Calculated properties

When ScHfN2 (R-3m) is calculated with r²SCAN, the density is 9.10 g/cm^3, the decomposition energy (negative if stable) is -3 meV atom⁻¹, the E_coh is 7.10 eV per atom and the total DOS at the Fermi energy is 0.22 per eV per atom. We ran r²SCAN on stannite Cu2ZnSiS4 (I-42m) (no spin) and found that its density is 4.05 g/cm^3 and its E_coh is 3.89 eV per atom. Experimentally, Cu2ZnSiS4 (orthorhombic, Pmn21) has a density of 3.94 g/cm³. We ran r²SCAN on Ir8C (Fm-3m) (no spin) and found that its density is 21.16 g/cm^3, its E_coh is 6.85 eV per atom and its total DOS at the Fermi energy is 0.962 per eV per atom. We ran r²SCAN+rVV10 on Li9Mg3Zn2 (Immm) and found that its density is 1.71 g/cm^3, its decomposition energy (negative if stable) is 35 meV atom⁻¹, its E_coh is 1.71 eV per atom and its total DOS at the Fermi energy is 0.33 per eV per atom. We ran r²SCAN+rVV10 on Ag3Sn4Se8 (C2/m) and found that its density is 6.61 g/cm^3, its decomposition energy (negative if stable) is 39 meV atom⁻¹, its E_coh is 3.33 eV per atom and its total DOS at the Fermi energy is 0.33 per eV per atom. When LaRu2B2 (Fddd) is calculated with r²SCAN, the density is 7.96 g/cm^3, the decomposition energy (negative if stable) is -64 meV atom⁻¹, the E_coh is 6.37 eV per atom and the total DOS at the Fermi energy is 0.38 per eV per atom. We ran r²SCAN+rVV10 on Sn15IrTe16 (Im-3m) and found that its density is 6.78 g/cm^3, its decomposition energy (negative if stable) is 78 meV atom⁻¹, its E_coh is 3.33 eV per atom and its total DOS at the Fermi energy is 0.17 per eV per atom. When YNiSb (F-43m) is calculated with r²SCAN, the density is 7.05 g/cm^3, the decomposition energy (negative if stable) is -57 meV atom⁻¹ and the E_coh is 4.76 eV per atom. When Re3Pd (P63/mmc) is calculated with r²SCAN, the density is 18.96 g/cm^3, the decomposition energy (negative if stable) is -44 meV atom⁻¹, the E_coh is 6.74 eV per atom and the total DOS at the Fermi energy is 0.35 per eV per atom. We ran LDA on Bi8HgGe7Se20 (P3m1) and found that its density is 7.47 g/cm^3 and its decomposition energy (negative if stable) is 14 meV atom⁻¹. We ran r²SCAN+rVV10 on Sr3In7Sn4 (Immm) and found that its density is 6.34 g/cm^3, its decomposition energy (negative if stable) is 37 meV atom⁻¹, its E_coh is 3.12 eV per atom and its total DOS at the Fermi energy is 0.36 per eV per atom. We ran HSEsol on Ag16In15GaSe16S16 (C2) and found that its density is 5.44 g/cm^3 and its decomposition energy (negative if stable) is 6 meV atom⁻¹. When BaZr(PO4)2 (P-3m1) is calculated with r²SCAN+rVV10, the density is 3.88 g/cm^3, the decomposition energy (negative if stable) is 9 meV atom⁻¹ and the E_coh is 6.26 eV per atom. We ran r²SCAN+rVV10 on Cs2AgHg2Br8 (C2/m) and found that its density is 5.38 g/cm^3, its decomposition energy (negative if stable) is 17 meV atom⁻¹ and its E_coh is 2.36 eV per atom. We ran r²SCAN on Ag3Ge5P6 (I-43m) and found that its density is 5.21 g/cm^3, its decomposition energy (negative if stable) is -13 meV atom⁻¹ and its E_coh is 3.50 eV per atom. When ordered MgTe0.5Se0.5 (R3m) is calculated with r²SCAN, the density is 3.56 g/cm^3, the decomposition energy (negative if stable) is 31 meV atom⁻¹ and the E_coh is 3.29 eV per atom. We ran r²SCAN on T2-MgAl2C2 and found that its density is 2.98 g/cm^3, its decomposition energy (negative if stable) is -35 meV atom⁻¹ and its E_coh is 5.01 eV per atom. We ran r²SCAN0 on Ca23Hf4SnO32 (Amm2) and found that its density is 4.34 g/cm^3 and its decomposition energy (negative if stable) is 49 meV atom⁻¹. We ran r²SCAN+rVV10 on LaMg3Sb3 (R-3) and found that its density is 4.44 g/cm^3, its decomposition energy (negative if stable) is -1 meV atom⁻¹ and its E_coh is 3.37 eV per atom. We ran r²SCAN on double perovskite Ba2ScTaO6 (Fm-3m) and found that its density is 7.09 g/cm^3, its decomposition energy (negative if stable) is -103 meV atom⁻¹ and its E_coh is 6.81 eV per atom. We ran r²SCAN on PrTh4N5 (I4/m) and found that its density is 10.91 g/cm^3, its decomposition energy (negative if stable) is 8 meV atom⁻¹ and its total DOS at the Fermi energy is 0.39 per eV per atom. We ran r²SCAN on Pt7Sn (Fm-3m) and found that its density is 19.50 g/cm^3, its decomposition energy (negative if stable) is 10 meV atom⁻¹, its E_coh is 5.56 eV per atom and its total DOS at the Fermi energy is 1.17 per eV per atom. We ran r²SCAN+rVV10 on AlSb and found that its density is 4.23 g/cm^3, its decomposition energy (negative if stable) is -238 meV atom⁻¹ and its E_coh is 3.51 eV per atom. As measured, it has a density of 4.22 g/cm³ (zincblende) and a cohesive energy of 3.38 eV per atom (heats of formation). We ran r²SCAN on SnTaS2 (P63/mmc) and found that its density is 7.19 g/cm^3, its decomposition energy (negative if stable) is 2 meV atom⁻¹, its E_coh is 5.23 eV per atom and its total DOS at the Fermi energy is 0.25 per eV per atom. In experiments on it, the density is 7.31 g/cm³ (density from cell, neutron powder diffraction).